PBEsol+DMFT predicts that the cubic RuCo<sub>2</sub>Al(110) surface (Fm-3m, cubic) (4.1 Å slab) has a computed energy band gap of 0.00 eV.

PBEsol gives a neutral Zr-on-Ti antisite defect (7-fold site) in monoclinic ZrTiSiGe (Pm, monoclinic) (calculated in a cell of 32 atoms) (remark: doubtful: the average over energy may be far from the value at the Fermi level itself, and can even change the other way) a DOS within ~0.4 eV of E<sub>F</sub> of 0.406 states/eV per atom.

r2SCAN predicts that the tetragonal ZrCuSiP(100) surface (P4/nmm, tetragonal) (3.6 Å slab) has a work function of 4.75 eV.

HSE06 predicts that a K-on-Ba substitution in monoclinic BaSrCa<sub>2</sub>Cu (P2/m, monoclinic) (1 out of 6) has a DOS within ~0.4 eV of E<sub>F</sub> of 0.836 states/eV per atom.

r2SCAN predicts that cubic LiSr<sub>4</sub>Nb<sub>3</sub>O<sub>12</sub> (Im-3m, cubic) has a volume per atom of 13.0 Å3/atom.

PBEsol predicts that a neutral O interstitial in Ba2ScTaO6 (Amm2) (30-atom cell, from the pure elements) has a formation energy of 0.74 eV.

HISS gives the orthorhombic Ti<sub>2</sub>Ni<sub>2</sub>GeSi(010) surface (Pmc2<sub>1</sub>, orthorhombic) (7.0 Å slab) (remark: doubtful: it includes the strain energy of another functional's geometry) an E<sub>surf</sub> of 2.72 J/m^2.

PBEsol gives a Zn-on-Ga substitution in tetragonal Y<sub>2</sub>GaSi<sub>2</sub> (P4/mbm, tetragonal) (1 out of 6) a DOS within ~0.4 eV of E<sub>F</sub> of 0.346 states/eV per atom.